First-principles data

Formula & System & Functional & Remark & Result \\
\hline
a-Ga-Zn-O (cation ratio Ga:Zn = 5:1) & Ga atom (bonded to 5 O at 1.87 to 1.95 Å), defect-free, quenched sample 7 & HSE06 on r2SCAN geometries & such values missed their lab check; a learned potential made the glass & quadrupole coupling C_Q of ⁷¹Ga 25.1 MHz \\
amorphous Ga2O3 & Ga atom (with a share of the trapped electrons; neighbours O at 1.88, 1.95 and 1.97 Å; nearest metal Ga at 2.42 Å; 1.38 Å from the defect) at an O vacancy with one H 2.1 Å away (charge -1; as H on metal; the missing O was bonded to 3 Ga; the metals nearest to the vacant site are Ga at 1.4 Å, Ga at 1.6 Å, Ga at 2.2 Å, Ga at 3.2 Å and Ga at 3.6 Å) & LAK on r2SCAN geometries & such values missed their lab check; a learned potential made the glass; metals trap two of the electrons & quadrupole coupling C_Q of ⁷¹Ga -19.5 MHz; field-gradient asymmetry η 0.77 \\
amorphous oxide with a metal composition of In:Ga:Zn = 1:4:1 & Ga atom (bonded to 4 O at 1.80 to 1.90 Å) (the lower in coupling of 2 such), defect-free, quenched sample 8 & HSE06 on r2SCAN geometries & such values missed their lab check; a learned potential made the glass & quadrupole coupling C_Q of ⁷¹Ga -20.1 MHz \\
amorphous In-Ga oxide (In:Ga = 1:5) & Ga atom (bonded to 4 O; 2.23 Å from the defect) at an O vacancy with two H 4.2 and 7.2 Å away (charge +2; as one H on metal and a hydroxyl; the missing O was bonded to 3 Ga; the metals nearest to the vacant site are Ga at 1.9 Å, Ga at 2.2 Å, Ga at 2.3 Å, Ga at 3.0 Å and Ga at 3.0 Å) & HSE06 on r2SCAN geometries & such values missed their lab check; a learned potential made the glass; the sign means little, as η is near 1 & quadrupole coupling C_Q of ⁷¹Ga 10.6 MHz \\
amorphous oxide with a metal composition of In:Ga:Zn = 3:2:1 & Ga atom (bonded to 4 O; 2.51 Å from the defect) at an O vacancy (charge +2; the missing O was bonded to 1 In, 1 Ga and 1 Zn; nearest metals In at 2.2 Å, Ga at 2.5 Å, Zn at 2.7 Å, Zn at 2.7 Å and In at 3.5 Å) & r²SCAN & such values missed their lab check; a learned potential made the glass & quadrupole coupling C_Q of ⁷¹Ga 27.4 MHz; field-gradient asymmetry η 0.23 \\
a-Ga-Zn-O (cation ratio Ga:Zn = 2:1) & Ga atom (bonded to 5 O; 3.52 Å from the defect) at an O vacancy holding one H (charge +1; as H on metal; the missing O was bonded to 2 Ga and 1 Zn; nearest metals Ga at 1.7 Å, Zn at 1.8 Å, Ga at 3.0 Å, Zn at 3.3 Å and Ga at 3.5 Å) & HSE06 on r2SCAN geometries & such values missed their lab check; a learned potential made the glass & quadrupole coupling C_Q of ⁷¹Ga 16.1 MHz \\
a-In-Ga-O (cation ratio In:Ga = 2:1) & Ga atom (neighbours O at 1.83, 1.86, 2.08 and 2.11 Å; H at 1.54 Å; nearest metal In at 3.20 Å; 1.54 Å from the defect) at an O vacancy holding two H (charge 0; as two H on metals; the missing O was bonded to 1 In and 2 Ga; nearest metals Ga at 1.9 Å, Ga at 2.0 Å, In at 2.5 Å, In at 3.1 Å and In at 3.3 Å) & HSE06 on r2SCAN geometries & such values missed their lab check; a learned potential made the glass & quadrupole coupling C_Q of ⁷¹Ga -36.2 MHz; field-gradient asymmetry η 0.68 \\
amorphous In-Ga oxide (In:Ga = 1:2) & Ga atom (bonded to 5 O; 3.70 Å from the defect) at an O vacancy holding two H (charge +2; as one H on metal and a hydroxyl; the missing O was bonded to 1 In and 2 Ga; nearest metals Ga at 1.9 Å, In at 2.2 Å, Ga at 2.5 Å, Ga at 2.8 Å and Ga at 3.6 Å) & LAK on r2SCAN geometries & such values missed their lab check; a learned potential made the glass & quadrupole coupling C_Q of ⁷¹Ga -25.7 MHz \\
a-In-Ga-O (cation ratio In:Ga = 1:1) & Ga atom (bonded to 4 O; 3.55 Å from the defect) at an O vacancy (charge 0; the missing O was bonded to 1 In and 2 Ga; nearest metals In at 1.5 Å, Ga at 1.8 Å, Ga at 2.5 Å, Ga at 3.0 Å and Ga at 3.6 Å) & LAK on r2SCAN geometries & such values missed their lab check; a learned potential made the glass & quadrupole coupling C_Q of ⁷¹Ga 14.7 MHz \\
a-Ga-Zn-O (cation ratio Ga:Zn = 1:1) & Ga atom (bonded to 4 O; 3.24 Å from the defect) at an O vacancy holding two H (charge 0; as two H on metals; the missing O was bonded to 2 Ga and 1 Zn; nearest metals Ga at 1.8 Å, Ga at 2.1 Å, Zn at 2.1 Å, Ga at 3.5 Å and Zn at 3.7 Å) & LAK on r2SCAN geometries & such values missed their lab check; a learned potential made the glass & quadrupole coupling C_Q of ⁷¹Ga -15.4 MHz \\